Calculated properties

Compound, Symmetry, System, Method, Result
CuNi4Zn5, P4/mmm, -, PBEsol, lowest q = 0 optical phonon frequency ν_opt (minus sign if imaginary) 68.18 cm⁻¹; e-ph resistivity at 300 K (I ∥ ab) 5.783 micro-ohm cm; phonon-limited electrical resistivity ρ_c at 300 K 3.339 micro-ohm cm; electron-phonon coupling constant λ 0.154; mean free path of electrons at 300 K 22.66 nm
1T-zirconium ditelluride, P-3m1, +2% uniaxial strain along [11-20], HSE06+D3(BJ), lowest q = 0 optical phonon frequency ν_opt (minus sign if imaginary) 108.8 cm⁻¹